orthorhombic BeFeMn2 in Imm2 by r2SCAN -> largest atomic moment 3.20 μB, magnetisation 0.00 T, size of the spin polarisation at Fermi level 0.00 %
orthorhombic MgBaO2 in Pnma by r2SCAN -> magnetic moment 0.0 μB/atom
monoclinic HfLaSbO5 in P2 by r2SCAN+rVV10 -> formation energy -3.1 eV/atom
hexagonal Ni2SiO4 in P63mc, along: 0 0 1 by r2SCAN+U -> ideal tensile strength along c 36.3 GPa, tensile strain at the peak stress 16 %
rhombohedral Fe2LiRbO4 in R3 by r2SCAN+U -> largest atomic moment 3.69 μB, magnetisation 0.00 T, lead of parallel spins over the best other order -305 meV per magnetic atom
orthorhombic RuTi2O5 in Pmn21 by r2SCAN+U -> density 5.34 g/cm³, energy above competing phases 64 meV/atom, states at Fermi level 0.12 per eV per atom
tetragonal Pt8ReO32PS6 in P-4 by r2SCAN -> formation energy -1.1 eV/atom
tetragonal Na7K2Sb3 in I4/mmm by HSEsol -> volume 27 Å³/atom